DFT results

When Pb2Ti4O9ClF (Cm) is calculated with r²SCAN, the enthalpy of formation is -2.9 eV atom⁻¹.
We ran PET-OMat-S (machine-learned potential) on ZnHgTe2 (Pmn21) and found that its enthalpy of formation is -0.3 eV atom⁻¹.
We ran r²SCAN on Zn4Ba3Ge2 (C2/m) and found that its enthalpy of formation is -0.4 eV atom⁻¹.
When SnPtMg2 (P63/mmc) is calculated with r²SCAN, the enthalpy of formation is -0.6 eV atom⁻¹.